HfPdGe [F-43m] was studied in hybrid DFT (HSE06), where its computed band gap equals 0.79 eV.
KGeB<sub>3</sub> [Cmcm, orthorhombic] was studied in DFT (r2SCAN), where its computed minimum direct band gap equals 0.85 eV.
Within DFT (r2SCAN), platinum ditelluride [R-3m, rhombohedral] is found to have a middle principal plasma frequency normalised by the highest of 1, a planar-surface α<sub>s</sub> of 52 %, a visible light transmission (VLT) at 10 nm film thickness of 21 %, a −ε′/ε″ (633 nm) of 0.00, a reflectance R at λ = 633 nm of 48 % and a polarization contrast in reflectance at 633 nm of 13 points.
KBaHfWO<sub>6</sub> [F-43m, cubic] was studied in r2SCAN+rVV10, where its shear elastic modulus equals 116 GPa and its Young modulus equals 290 GPa.
Within DFT (r2SCAN), KNa2AlF6 [R3] is found to have a mean atomic volume of 12.7 Å³ per atom.
A (102)-oriented surface of LaCu<sub>4</sub>P<sub>3</sub> [P4/nmm, tetragonal] was studied in DFT (r2SCAN), where its surface energy equals 0.84 J m⁻².
Within DFT (r2SCAN), Li<sub>2</sub>Al<sub>4</sub>NbVN<sub>8</sub> [P2<sub>1</sub>, monoclinic] is found to have a density ρ of 3.55 g cm⁻³, an energy above the convex hull of competing phases of 38 meV/atom and a cohesive energy of 5.50 eV/atom.
HgSi<sub>3</sub>C<sub>3</sub> [Pm-3n, cubic] was studied in DFT (r2SCAN), where its magnetization M equals 0.00 μB/atom.
Na<sub>2</sub>PbNiO<sub>4</sub> [P4<sub>1</sub>22, tetragonal] (temperature: 300) was studied in Boltzmann equation in r2SCAN+U, where its mean fractional phonon linewidth ⟨Γ/ω⟩ at T = 300 K from r²SCAN+U equals 2.3 % and its κ<sub>C</sub>/(κ<sub>P</sub> + κ<sub>C</sub>) at T = 300 K (r2SCAN+U phonon BTE) equals 8.18 %.
Measurements on CaV2O4 (Pnma) find an optical gap of 0.07 eV (onset of optical conductivity, optical conductivity from reflectivity). Within r2SCAN+U, CaV2O4 [P-1] is found to have a computed band gap of 1.36 eV.
Within Boltzmann equation in PET-MAD, on a structure that the potential relaxed and DFT didn't, Mg3Cd5Sb8 [P1] (temperature: 300) is found to have a mean LTC at 300 K (phonon Boltzmann equation, machine-learned force field) of 1.10 W m-1 K-1, an average isotopically pure lattice thermal conductivity at 300 K (BTE, machine-learning potential) of 1.11 W m-1 K-1, an average fractional linewidth Γ/ω at T = 300 K from the phonon BTE with an ML potential of 4.00 %, a fractional contribution of the wave-like channel to κ<sub>ph</sub> at T = 300 K from the BTE using a machine-learning potential (MLP) of 12.00 %, a τ<sub>4ph</sub>⁻¹/τ<sub>tot</sub>⁻¹ for heat-carrying phonons at T = 300 K (machine-learned potential, Boltzmann equation) of 11.0 % and a cutoff MFP giving half of the total lattice thermal conductivity at 300 K by the BTE with a machine-learned force field of 58.6 nm.
ordered Hg<sub>0.5</sub>Cd<sub>0.5</sub>As<sub>2</sub> [C222<sub>1</sub>, orthorhombic] was studied in r2SCAN+rVV10, where its magnetization M equals 0.00 μB/atom.
ThSnNSeI [P4/nmm, tetragonal] was studied in hybrid DFT (HSE06), where its computed band gap equals 1.17 eV.
When GaP (F-43m) is measured, the cohesive energy is 163 kcal/mol (four-coordinate structure). When GaP (zincblende, F-43m) is measured, the density is 4.136 g/cm³. Within DFT (r2SCAN), 4H-gallium monophosphide is found to have a density ρ of 4.13 g cm⁻³, an energy above the convex hull of competing phases of -454 meV/atom and a cohesive energy of 3.63 eV/atom.
Within DFT (PBEsol), Be<sub>3</sub>BN [R-3m, rhombohedral] is found to have a magnetization M of 0.00 μB/atom.
CoBeB [Cmcm] was studied in DFT (PBEsol), where its mean atomic volume equals 7.6 Å³ per atom.
Within DFT (r2SCAN), Ba<sub>4</sub>IrIn [C2/c, monoclinic] is found to have a magnetization M of 0.01 μB/atom.
Fe<sub>13</sub>Si<sub>3</sub> [Pm-3m, cubic] was studied in DFT (r2SCAN), where its E<sub>form</sub> equals -0.15 eV/atom.
Within PET-MAD scaled to r2SCAN, in a cluster expansion on structures that the potential relaxed and DFT didn't, Sc<sub>3</sub>Mg<sub>7</sub>N<sub>2</sub> [R-3m, rhombohedral] (pair: Mg Sc) (remark: or higher, for two elements that lie mostly apart) is found to have an order–disorder transition temperature from an MLIP-based cluster expansion scaled to DFT of 4000 K and a temperature at which the structure becomes fully disordered in a machine-learning potential's cluster expansion, rescaled to DFT of 4000 K.
Within DFT (r2SCAN), TcRuB<sub>4</sub> [Pmmn, orthorhombic] is found to have an E<sub>form</sub> of -0.41 eV/atom.
Zr10Rh9CuSn2Bi8 [P-4] was studied in hybrid DFT (HSE06), where its computed band gap equals 0.97 eV.
MoCoGa [F-43m, cubic] was studied in DFT (r2SCAN), where its E<sub>form</sub> equals -0.08 eV/atom.
YWB<sub>4</sub> [P6/mmm, hexagonal] was studied in DFT (r2SCAN) (remark: without scattering by electrons; metallic, and in good metals electrons carry most of the heat; the lattice part leaves out scattering by electrons, so may be too high), where its BTE-calculated LTC along the a axis at 300 K using r2SCAN equals 47.48 W m-1 K-1, its b-axis lattice thermal conductivity at 300 K from the Boltzmann transport equation with r2SCAN equals 47.48 W m-1 K-1, its r2SCAN BTE lattice thermal conductivity along c at 300 K equals 15.82 W m-1 K-1, its r2SCAN-BTE orientationally averaged lattice thermal conductivity at 300 K in the isotopically pure limit equals 41.46 W m-1 K-1 and its r2SCAN Boltzmann-transport lattice thermal conductivity κ<sub>l</sub> along the best-conducting direction at 300 K equals 47.48 W m-1 K-1.
Within DFT (r2SCAN), Ti2NbB6 [R-3m] is found to have an E<sub>form</sub> of -1.02 eV/atom.
Within DFT (r2SCAN), Bi<sub>2</sub>O<sub>2</sub>(SO<sub>4</sub>) [C2/c, monoclinic] is found to have a computed minimum direct band gap of 3.56 eV.
Within r2SCAN+rVV10, LiMgTiWO<sub>6</sub> [R3, rhombohedral] is found to have a magnetization M of 0.10 μB/atom.
Co4Cr2O9 [P-3c1] (temperature: 300) was studied in hybrid DFT (HSE06) (remark: without scattering by spins), where its highest principal lattice thermal conductivity at 300 K from the Peierls–Boltzmann equation with the HSE06 hybrid functional equals 63.67 W m-1 K-1, its Tr(κ<sub>L</sub>)/3 of the isotope-pure crystal at 300 K from the phonon Boltzmann equation with HSE06 equals 63.63 W m-1 K-1, its κ<sub>lat</sub> (a axis, 300 K, HSE06 BTE) equals 61.62 W m-1 K-1, its κ<sub>ph</sub>,b (300 K, HSE06 BTE) equals 61.62 W m-1 K-1 and its lattice thermal conductivity along the c axis at 300 K (BTE, HSE06) equals 63.67 W m-1 K-1.
Cu<sub>3</sub>GaTe<sub>2</sub>I<sub>2</sub> [P-4m2, tetragonal] was studied in DFT (r2SCAN), where its B<sub>0</sub> equals 48 GPa.
ordered LiIn<sub>0.125</sub>Ga<sub>0.875</sub>Te<sub>2</sub> [P-4, tetragonal] was studied in r2SCAN+rVV10, where its mean atomic volume equals 29.9 Å³ per atom.
Sc<sub>2</sub>ON [P4/nmm, tetragonal] was studied in DFT (r2SCAN), where its magnetization M equals 0.00 μB/atom.
Within Boltzmann equation in the hybrid HSE06, with Na's mass set to 39.1, NaCuO2 [Cmcm] (temperature: 300, mass of: Na, mass: 39.1) is found to have an off-diagonal share of the phonon thermal conductivity at 300 K in an HSE06 BTE calculation with the mass of one atomic species changed of 5.81 %, a 4ph share of the total scattering rate of heat-carrying phonons at 300 K (HSE06 phonon BTE, mass substitution on one element) of 16.6 %, a 50% heat accumulation mean free path Λ<sub>50</sub> at 300 K from the Boltzmann transport equation (HSE06, mass substitution on one element) of 6.3 nm, a HSE06 phonon BTE thermal conductivity in the a direction at 300 K with a modified mass for one atomic species of 2.46 W m-1 K-1, a HSE06 phonon thermal conductivity in the b direction at 300 K from Boltzmann transport theory with one element's mass artificially altered of 3.40 W m-1 K-1 and a lattice thermal conductivity along the c axis at 300 K (BTE, HSE06) with the atomic mass of one element altered of 14.29 W m-1 K-1.
Zr<sub>4</sub>BeB<sub>7</sub> [Cmm2, orthorhombic] was studied in DFT (r2SCAN), where its shear elastic modulus equals 224 GPa and its Young modulus equals 505 GPa.